{"compound": "ZrV2N", "space_group": "P4/nmm", "system": "on the lattice of ZrTa2N", "method": "r2SCAN", "mean distance to the nearest neighbour [Å]": 2.323, "mean distance from the V site to its first shell of neighbours [Å]": 2.726}
{"compound": "In3BP3As", "space_group": "Cm", "method": "HISS", "calculated smallest direct gap [eV]": 1.031, "hole mass (harmonic mean over directions) [m_e]": 0.186}